First-principles data

Within transition-state theory on HSE06-D3(BJ)//r2SCAN+rVV10, the reaction RuCpEt(CO)2 → Ru(C5H5)Et(CO)* + CO (RuCpEt(CO)2 = dicarbonyl(cyclopentadienyl)(ethyl)ruthenium) at a full inhibitor layer of acetic acid (bound by AcOH + NH2* → C2H3O2* + NH3; 4.3 per nm²), less one molecule per cell, on amorphous Si3N4, surface groups: 4.3 NH2/nm² + 4.3 NH/nm² (supercell area 1.16 nm², p_gas = 10 Pa) (remark: not checked against measurements; an unconfirmed saddle; its edge-sharing tetrahedra may be unusually reactive; one patch of a glass that a learned potential made; the separated products may be too high; the slab has a lower form; with estimated vibrations) is found to have a log10 of the net rate per site in s⁻¹ at 150 °C, for this reaction in the absence of competing ones of -20.1, a log10 of the net rate per site in s⁻¹ at 250 °C, for this reaction in the absence of competing ones of -16.4 and a log10 of the net rate per site in s⁻¹ at 350 °C, for this reaction in the absence of competing ones of -13.8.

The reaction O-H* + Ir(acac)3 → O-Ir(acac)2* + Hacac (Ir(acac)3 = tris(acetylacetonato)iridium) at a full inhibitor layer of (dimethylamino)trimethylsilane (bound by SiMe3(NMe2) + H* → SiC3H9* + C2H7N; 2.8 per nm²), less one molecule per cell, on amorphous SiO2 with 4.1 OH per 100 Å² of surface (supercell area 1.45 nm², p_gas = 10 Pa) was studied in transition-state theory on HSE06-D3(BJ)//r2SCAN+rVV10 (remark: not checked against measurements; from a constrained structure, not a true saddle; one patch of a glass that a learned potential made; the slab has a lower form; the top may be a constrained point on the way into the layer; with estimated vibrations), where its log10 of the net rate per site in s⁻¹ at 150 °C, for this reaction in the absence of competing ones equals -21.6, its log10 of the net rate per site in s⁻¹ at 250 °C, for this reaction in the absence of competing ones equals -18.4 and its log10 of the net rate per site in s⁻¹ at 350 °C, for this reaction in the absence of competing ones equals -16.1.

Within transition-state theory on r2SCAN+rVV10, the reaction Ru(C6H6)(chd) → Ru(chd)* + C6H6* (Ru(C6H6)(chd) = (benzene)(1,3-cyclohexadiene)ruthenium) at a full inhibitor layer of acetylacetone (enol) (bound by Hacac → C5H7O2* + ½ H2; 2.5 per nm²) on bare Ru(0001) surface (supercell area 1.57 nm², p_gas = 10 Pa) (remark: not checked against measurements; an upper limit; from a constrained structure, not a true saddle; the final products' energy is unknown; the inhibitors move aside, over an unknown barrier; the true top may be higher; with estimated vibrations) is found to have a log10 of the net rate per site in s⁻¹ at 150 °C, for this reaction in the absence of competing ones of -21.0, a log10 of the net rate per site in s⁻¹ at 250 °C, for this reaction in the absence of competing ones of -17.4 and a log10 of the net rate per site in s⁻¹ at 350 °C, for this reaction in the absence of competing ones of -14.9.

The reaction MoCl5 → MoCl4* + Cl* at a full inhibitor layer of butyl(dimethylamino)dimethylsilane (bound by SiMe2(nBu)(NMe2) + H* → SiC6H15* + C2H7N; 2.7 per nm²), less one molecule per cell, on amorphous Al2O3 with 7.2 OH per 100 Å² of surface (supercell area 1.11 nm², p_gas = 10 Pa) was studied in transition-state theory on rev-vdW-DF2//r2SCAN+rVV10 (remark: not checked against measurements; an unconfirmed saddle; one patch of a glass that a learned potential made; the product can fall back, so it assumes a further step that takes 1 s; the reference layer relaxed to a lower form; the slab has a lower form; with estimated vibrations), where its log10 of the net rate per site in s⁻¹ at 250 °C, for this reaction in the absence of competing ones equals -9.4, its log10 of the net rate per site in s⁻¹ at 400 °C, for this reaction in the absence of competing ones equals -10.4 and its log10 of the net rate per site in s⁻¹ at 550 °C, for this reaction in the absence of competing ones equals -11.0.